DFT results

When V_O⁰ in wadeite-type Rb2TiSi3O9 is calculated with DFT-r2SCAN, the vacancy-induced change in total magnetic moment is 0.00 μB. We ran r2SCAN+rVV10 on V_In⁰ in rhombohedral YInSe2 in R-3m and found that its vacancy-induced change in total magnetic moment is 0.00 μB. When a neutral O vacancy in CaLaMnNbO6 in Pc is calculated with DFT-r2SCAN, the vacancy-induced change in total magnetic moment is 0.00 μB. We ran DFT-HSE06 on V_O⁰ in α-Na2MoO4 and found that its vacancy-induced change in total magnetic moment is 0.00 μB. We ran DFT-r2SCAN on V_N⁰ in orthorhombic Zn3CrN4 in Pmn2_1 and found that its vacancy-induced change in total magnetic moment is 1 μB. When V_S⁰ in monoclinic Ag3Rh2IrS6 in C2/m is calculated with DFT-r2SCAN, the vacancy-induced change in total magnetic moment is 0.00 μB. When V_Ca⁰ in orthorhombic Ca2Pd2Ga in Fdd2 is calculated with DFT-r2SCAN, the vacancy-induced change in total magnetic moment is 0.00 μB. When V_Ta⁰ in wolframite-type ScTaO4 in P2/c is calculated with DFT-r2SCAN, the vacancy-induced change in total magnetic moment is 1 μB. When V_In⁰ in orthorhombic ordered In0.5Al0.5N in Pna2_1 is calculated with DFT-r2SCAN, the vacancy-induced change in total magnetic moment is 3 μB. We ran DFT-r2SCAN on V_O⁰ in rhombohedral ZnAl10O16 in R3m and found that its vacancy-induced change in total magnetic moment is 0.00 μB. We ran DFT-HSE06 on V_O⁰ in warwickite MgGaO(BO3) and found that its vacancy-induced change in total magnetic moment is 0.00 μB. We ran DFT-r2SCAN on V_S⁰ in tetragonal Ag2MgSiS4 in I-42m and found that its vacancy-induced change in total magnetic moment is 0.00 μB. When V_S⁰ in monoclinic ordered KTe0.5S1.5 in P2_1/c is calculated with DFT-r2SCAN, the vacancy-induced change in total magnetic moment is 0.00 μB. When V_Te⁰ in orthorhombic Cs2AgNbTe4 in Fddd is calculated with r2SCAN+rVV10, the vacancy-induced change in total magnetic moment is 0.00 μB. We ran DFT-r2SCAN on a neutral Cu vacancy in CuCd2GaTe4 in Pmn21 and found that its vacancy-induced change in total magnetic moment is 0.00 μB. When a neutral O vacancy in CaGa4O7 in C2/c is calculated with DFT-r2SCAN, the vacancy-induced change in total magnetic moment is 0.00 μB. We ran DFT-r2SCAN on V_Cd⁰ in tetragonal KAuCd3 in I4mm and found that its vacancy-induced change in total magnetic moment is 0.00 μB. When v_O⁰ in orthorhombic Ca2AlVO5 in Ima2 is calculated with DFT-r2SCAN, the vacancy-induced change in total magnetic moment is 0.00 μB. We ran DFT-r2SCAN on V_Ag⁰ in monoclinic Ag2HgSiSe3S in Cm and found that its vacancy-induced change in total magnetic moment is 0.00 μB. We ran DFT-r2SCAN on V_N⁰ in rhombohedral Zr6ON in R32 and found that its vacancy-induced change in total magnetic moment is 0.00 μB. We ran DFT-r2SCAN on V_Mn⁰ in tetragonal CrMnPt6 in P4/mmm and found that its vacancy-induced change in total magnetic moment is 5.19 μB. When a neutral Cr vacancy in Y2GaCrO6 in P21/c is calculated with DFT-r2SCAN, the vacancy-induced change in total magnetic moment is -6 μB. We ran DFT-r2SCAN on V_N⁰ in orthorhombic KHf2N3 in Cmcm and found that its vacancy-induced change in total magnetic moment is 0.00 μB. We ran r2SCAN+rVV10 on V_W⁰ in orthorhombic KTaWO6 in Ima2 and found that its vacancy-induced change in total magnetic moment is 0.00 μB.